First-principles data

Compound; Method; Remark; Result
Re (0001) on a X1 oxyorthosilicate-type La2SiO5 (100) substrate; r²SCAN+rVV10 with HSE06 band edges; -; electron barrier 2.50 eV
interface between Ti5Si3 and ZnTe (110); r²SCAN with HSE06 band edges; "this method failed a lab check: a barrier's change between two contacts on one III–V crystal; this method failed a lab check: a barrier's change between two nitrides or other such compounds on Si or Ge"; "electron barrier 0.798 eV; hole barrier 1.16 eV"
monolayer MoTe2/1T-TaS2; r²SCAN+rVV10 with HSE06 band edges; this method failed a lab check: a barrier's change between two contacts, against spectra; "electron barrier 1.16 eV; hole barrier 0.218 eV"
interface between EuSi2 and SiGe (110); r²SCAN with HSE06 band edges; -; "electron barrier 0.920 eV; hole barrier 0.115 eV"